Calculated properties

Q: What does PBEsol give for Cs2BaZn2Te4 (C2/m)?
A: The average Te-site bond length (first coordination sphere) is 2.710 Å.

Task: estimate the HSE06+D3 result for C2HgN2Te2 (C2/m).
Answer: average Te-site bond length (first coordination sphere) 2.025 Å